Computed values

compound	system	theory	remark	result
amorphous Ta2O5 with 4.7 OH per nm²	reaction C5H7O2* + H* → Hacac at a full inhibitor layer of acetylacetone (enol) (bound by Hacac + OH* → C5H7O2* + H2O; 3.1 per nm²), 1.27 nm² cell	rev-vdW-DF2//r2SCAN+rVV10	r2SCAN+rVV10 missed its lab check on layers' densities and losses; one patch of a glass that a learned potential made; other bonds change too; the gaseous product is hardly bound there; the slab has a lower form	reaction energy to the adsorbed products 1.08 eV
NHNH(a) → NHN(a) + H(a) on TiN(100)-N/Ti	-	RPBE//rev-vdW-DF2	not checked against measurements	ΔE_rxn (species adsorbed separately) 0.88 eV
the reaction CH3C(O)NCH* + O* → CH3C(O)NC* + OH* on Ru(0001)	-	r2SCAN+rVV10//rev-vdW-DF2	not checked against measurements	ΔE_rxn (species adsorbed separately) 0.45 eV
bond scission of adsorbed Al(CH3)F2 that gives AlF2* and CH3* on the Al-terminated (110) surface of Al3Ti	-	r2SCAN+rVV10//rev-vdW-DF2	this method puts whole depositions too far uphill	ΔE_rxn (species adsorbed separately) 0.68 eV